At the HSEsol level, Sc2ZnSiO6 in P21/c (+0.75% shear strain between [100] and [010]) shows a calculated direct gap Eg,dir of 6.281 eV.